compound, symmetry, method, remark, largest atomic magnetic moment [μ_B], magnetic polarization J [T], min(E_non-FM) − EFM [meV per magnetic atom]
LiMn2O4, P213, r2SCAN+U, the magnetic order is undecided, 3.94, 0.33, 0.0
ZnMoO3, R-3c, r2SCAN+U, the magnetic order is undecided, 1.18, 0.42, 1